First-principles data

PBEsol predicts that cubic Pd2BeAl (No. 225) has an enthalpy of formation of -0.7 eV atom⁻¹.

r2SCAN predicts that trigonal SrPtSbH (No. 156) has a calculated band gap of 0.0 eV.

r²SCAN+rVV10 predicts that trigonal Mg2SnCl6 (No. 162) has a magnetic moment of 0.0 Bohr magnetons per atom.

HSE06 gives orthorhombic InSCl (No. 59) a calculated minimum vertical gap between the valence and conduction bands of 2.62 eV.